Computed values

| Compound | Symmetry | Case | Theory | Remark | E_vac − E_F [eV] |
|---|---|---|---|---|---|
| Ir4Co | R-3m | (10-11) surface, 9.3 Å film | DFT-PBEsol | - | 5.29 |
| HfCrP | P-62m | (10-10) surface, 22.7 Å film | DFT-PBEsol | - | 4.02 |
| Nb2Mo3S7Se3 | Cm | 2D form, 2 layers | SOGGA | doubtful | 5.75 |
| ZrIrSi | Pnma | (100) surface, 9.8 Å film | DFT-HSE06 | - | 4.89 |
| Ta2WO6 | P42/mnm | (001) surface, 16.9 Å film | DFT-PBEsol | - | 3.51 |
| Fe2PtPdNi2 | P4/mmm | (110) surface, 3.7 Å film | HISS | doubtful | 4.73 |
| Y8FeGa2 | C2/m | (100) surface, 8.5 Å film | HSE03 | - | 3.06 |
| Ta2RuCoSi2 | R-3m | (11-20) surface, 3.9 Å film | DFT-r2SCAN | - | 4.04 |
| ScHfIrCu | F-43m | (110) surface, 11.4 Å film | rev-vdW-DF2 | - | 4.07 |
| SnPtO4 | Cmmm | (010) surface, 6.6 Å film | DFT-PBEsol | doubtful | 6.27 |
| IrRh4 | I4/m | (110) surface, 12.7 Å film | DFT-HSE06 | - | 4.61 |
| BaPdCuSb2 | P4/nmm | (100) surface, 7.0 Å film | DFT (LDA) | - | 4.16 |
| InAu2Sb | R-3m | (11-20) surface, 10.4 Å film | vdW-DF3-opt2 | doubtful: the cell's symmetry or starting geometry may have kept it from a lower structure | 4.71 |
| Y2Ni2Te | P-6m2 | (11-20) surface, 6.0 Å film | HSE03 | - | 3.53 |
| ScHfSn | P4/nmm | (100) surface, 10.5 Å film | DFT-PBEsol | - | 3.78 |
| MgHfZrZn | P4mm | (110) surface, 10.9 Å film | DFT-PBEsol | - | 3.84 |